DFT results

Within r2SCAN+rVV10, VCl2 (vanadium(II) chloride) (space group Pmma, #51) is found to have a formation energy of -1.73 eV/atom. Experimentally, VCl2 (P-3m1) has a formation enthalpy of -452 kJ/mol (298 K).